Calculated properties

r2SCAN+rVV10 run on Sn2PtFeNb2 [I-42d], +3% biaxial strain parallel to (100) finished: E_strain = 29.87 meV per atom, mean in-plane stress σ∥ (positive = tensile) = 8.247 GPa